First-principles data

| Crystal | Symmetry | Case | Functional | Remark | Result |
|---|---|---|---|---|---|
| Ba2Pb2Zr3NbO12 | I4mm | - | DFT-PBEsol | doubtful | electronic density of states near the Fermi level (within about 0.4 eV) 0.191 states/eV per atom |
| SrCo2As2 | I4/mmm, no. 139 | - | vdW-DF-cx | - | net magnetization 0.19 Bohr magnetons per atom |
| ordered PdSi0.5Ge0.5(0 1 0) surface | Pmc21, no. 26 | t_film = 6.2 Å | DFT-PBEsol | - | surface energy σ 1.75 J/m² |
| Cd3F2Br3Cl | Fmm2 | - | DFT-PBEsol | - | ρ_calc 4.169 g/cm³; average nearest-neighbor distance ⟨dNN⟩ 2.385 Å; a-axis length 8.464 Å; b-axis length 10.88 Å; cell parameter along the c axis 11.25 Å; average distance between Br and its 3 nearest neighbours 2.750 Å |